Task: estimate the r2SCAN result for Ar_i migration in tungsten mononitride (WN) (space group Pm-3m, cubic) (resting state: Ar_N + kicked-out N, values at the highest TS for 3D diffusion, Ar coordination: 6 N + 5 W, off-lattice host N).
Answer: net Bader charge of argon -0.14 e and V_Bader(Ar) 11.9 Å3

Q: What does r2SCAN+rVV10 give for one Ar atom in amorphous phase of Sc2O3 (static geometry at the minimum-energy site of one simulation cell, centre 0.81 Å from the closest atom of the guest-free glass, closest contact Ar···O = 2.64 Å) (remark: a learned potential made the glass; bonds of the glass change)?
A: The QTAIM charge of Ar is -0.04 e, the largest single-atom displacement of the glass network is 1.83 angstrom, the host strain energy is 1.10 eV and the strain energy remaining after removal of the gas is 0.20 eV.

Q: What does r2SCAN+rVV10 give for one Ar atom in amorphous phase of CaMgSi2O6 (static geometry at the minimum-energy site of one simulation cell, centre 2.59 Å from the closest atom of the guest-free glass, closest contact Ar···O = 2.83 Å) (remark: a learned potential made the glass)?
A: The QTAIM charge of Ar is -0.02 e, the largest single-atom displacement of the glass network is 0.25 angstrom and the host strain energy is 0.14 eV.

Task: estimate the r2SCAN+rVV10 result for one Ar atom in amorphous phase of La2Si2O7 (at one cell's bottleneck, in a ring of 2 La, 2 Si and 4 O atoms, centred 1.89 Å from the nearest atom of the undisturbed glass, closest contact Ar to O 2.49 Å, at the transition state) (remark: a learned potential made the glass; bonds of the glass change).
Answer: QTAIM charge of Ar -0.03 e, largest single-atom displacement of the glass network 0.61 angstrom and host strain energy 1.13 eV

Task: estimate the r2SCAN result for Ar trapped at a vacancy of Si in TiSi (space group Pnma) (Ar next to 5 Ti and 2 Si).
Answer: net Bader charge of argon -0.33 e and V_Bader(Ar) 15.8 Å3

Q: What does r2SCAN give for an extra Ar atom in amorphous Ti35Si22N43 (in one cell, at the most stable site, with nearby atoms N 2.68, N 2.69, Ti 2.69, N 2.74, Ti 2.97, N 3.01, Ti 3.01, Ti 3.03, N 3.04, N 3.05, Ti 3.05, Ti 3.44 Å away) (remark: a most stable site has a host atom moved to another place, and a lower one may have been missed; a learned potential made the glass)?
A: The QTAIM charge on Ar is -0.08 e, the approximate partial volume of Ar is 11.8 Å3, the change in supercell magnetic moment upon Ar insertion is 0.12 μB and the max. host atom displacement (Ti moves most) is 2.17 angstrom.

Task: estimate the r2SCAN result for Ar in an interstitial position in zirconium disilicide (ZrSi2) (space group Cmcm, orthorhombic) (another low-energy configuration, substitutional Ar on the Si sublattice with the ejected Si left off-lattice, Ar with 2 Zr and 7 Si neighbors and 0.66 Å from the closest Si site of the perfect crystal).
Answer: net Bader charge of argon -0.23 e and V_Bader(Ar) 15.7 Å3

Task: estimate the r2SCAN result for Ar bound to the O vacancy in iridium(IV) oxide (IrO2) (space group P42/mnm, tetragonal) (Ar adjacent to 3 Ir and 6 O).
Answer: net Bader charge of argon 0.08 e and V_Bader(Ar) 13.8 Å3